First-principles data

Q: What does r²SCAN give for Sc on Hf's site next to a vacancy of O in HfZrO4 (Pc) (on the O site with 2 Hf + 1 Zr neighbours at a mean 2.11 Å, net spin 1 μB at charge 0 and 0 μB at charge -1, in a metastable form at charge -1) (remark: such energies were too low in their lab check)?
A: The vertical emission energy for radiative electron capture at charge state 0 is 0.05 eV and the E_abs for electron photoemission to the conduction band from q = -1 (vertical) is 1.60 eV.